| Crystal | Symmetry | System | Method | Result | observed |
|---|---|---|---|---|---|
| LiBF4 | I41/amd | - | PBE0 | computed electronic band gap 12.06 eV | - |
| Li2NiF5 | C2/m | double counting: following, kelvin: 600 | PBEsol+DMFT at 600 K with no U on the anions, paramagnetic | DMFT gap in the paramagnetic phase 0.0 eV; DMFT quasiparticle mass enhancement m*/m<sub>b</sub> 2.8; coefficient of the T-linear electronic heat capacity per formula unit in DMFT 9.3 mJ/(mol K²); largest long-lived local moment along one axis in paramagnetic DMFT 0.8 μB; largest DMFT instantaneous local moment m<sub>inst</sub> along the spin quantisation axis 1.33 μB | - |
| Br<sub>4</sub>ClSb | C2/m | - | hybrid DFT (HSE06) | computed minimum vertical gap between the valence and conduction bands 1.97 eV | - |
| ClGa | Cmcm | - | r²SCAN+rVV10 | E<sub>form</sub> -0.79 eV atom⁻¹ | - |
| OTi<sub>2</sub> | P321 | - | DFT (r2SCAN) | magnetization M 0.00 μ_B/atom | - |
| B<sub>4</sub>H<sub>16</sub>Pa | I-42m | - | DFT (r2SCAN) | computed electronic band gap 0.00 eV | - |
| KSnP | R3m | - | hybrid DFT (HSE06) | computed minimum vertical gap between the valence and conduction bands 1.57 eV | - |
| NaLi3O2 | Ibam | - | r²SCANh | computed electronic band gap 5.53 eV | - |
| Re<sub>2</sub>TaZr | Fm-3m | - | DFT (r2SCAN) | calculated density 15.83 g/cm^3; cohesive energy E<sub>c</sub> 7.56 eV atom⁻¹; density of states at the Fermi energy 0.56 per eV per atom | - |
| perovskite MnO<sub>3</sub>Ti | - | - | r²SCAN+U | computed minimum vertical gap between the valence and conduction bands 2.08 eV | - |
| C<sub>2</sub>N<sub>4</sub>STe | P2<sub>1</sub> | - | r²SCAN+D4 | atomic volume 16.4 Å³/atom | - |
| Sb2S3 | P21/m | - | r²SCAN+rVV10 | calculated density 4.36 g/cm^3; cohesive energy E<sub>c</sub> 3.23 eV atom⁻¹ | Sb2S3 (Pnma): cohesive energy = 3.12 eV per atom (heats of formation); Sb2S3 (stibnite, Pnma): density = 4.63 g/cm³ (calculated from X-ray cell) |
| CsCuLa<sub>2</sub>Se<sub>6</sub> | C2/c | - | DFT (r2SCAN) | magnetization M 0.00 μ_B/atom | - |
| La<sub>7</sub>Ni<sub>3</sub> | P6<sub>3</sub>mc | - | DFT (PBE) | E<sub>form</sub> -0.23 eV atom⁻¹ | - |
| rock-salt InTe | - | - | r²SCAN+rVV10 | E<sub>form</sub> -0.39 eV atom⁻¹ | InTe (I4/mcm): formation enthalpy = -17.2 kcal/mol, or -0.373 eV/atom (298 K) |
| CoLuSi<sub>3</sub> | Cmmm | - | DFT (r2SCAN) | atomic volume 15.6 Å³/atom | - |
| BrIrTe | F-43m | - | DFT (PBE) | calculated density 7.65 g/cm^3; energy relative to the most stable decomposition products 41 meV per atom; cohesive energy E<sub>c</sub> 3.94 eV atom⁻¹ | - |
| BMoSi<sub>2</sub>Ti<sub>4</sub> | Fmmm | - | DFT (r2SCAN) | shear modulus μ 108 GPa; Young's modulus (Y) 268 GPa | - |
| Li5AgS3 | Imm2 | - | r²SCAN+rVV10 | atomic volume 15.9 Å³/atom | - |
| BaMg2MnH8 | P-3m1 | - | DFT (r2SCAN) | E<sub>form</sub> -0.38 eV atom⁻¹ | - |
| Cl<sub>5</sub>ISn<sub>2</sub>Sr | Ama2 | - | r²SCAN+rVV10 | E<sub>form</sub> -1.67 eV atom⁻¹ | - |
| MgBeSi2C3 | P63/mmc | - | DFT (PBE) | calculated density 3.03 g/cm^3; cohesive energy E<sub>c</sub> 5.46 eV atom⁻¹ | - |
| F<sub>2</sub>FeO<sub>6</sub>S<sub>2</sub> | P1 | - | r²SCAN+U | magnetization M 0.00 μ_B/atom | - |
| KNa2CuO2 | I4mm | - | r²SCAN+rVV10 | magnetization M 0.00 μ_B/atom | - |
| NO<sub>3</sub>Sr<sub>2</sub>Ta | Cmcm | - | r²SCANh | magnetization M 0.00 μ_B/atom | - |
| C<sub>2</sub>LuNi | P4/nmm | - | DFT (r2SCAN) | atomic volume 10.9 Å³/atom | - |
| BiBr<sub>4</sub>Te<sub>2</sub> | P-1 | - | r²SCAN+D4 | atomic volume 35.9 Å³/atom | - |
| Al<sub>2</sub>BCrO<sub>6</sub> | P2<sub>1</sub> | - | r²SCAN+U | calculated density 4.14 g/cm^3 | - |
| RbLiCrO4 | P31c | - | DFT (r2SCAN) | O<sub>2</sub> release energy 2.93 eV per molecule; mass of O<sub>2</sub> liberated in step 1 per unit mass of starting material 3.8 % | - |
| LiMnNaO<sub>2</sub> | Amm2 | - | DFT (PBEsol) | magnetization M 0.00 μ_B/atom | - |
| TeTi<sub>3</sub> | I-4 | - | DFT (r2SCAN) | largest local moment 0.13 μB; saturation magnetization 0.03 T; magnitude of the spin polarization at the Fermi level 12 %; energy of the lowest non-ferromagnetic order relative to the ferromagnetic state 1 meV per magnetic atom | - |
| Rb2ScSe2F | P-3m1 | - | r²SCAN+rVV10 | magnetization M 0.00 μ_B/atom | - |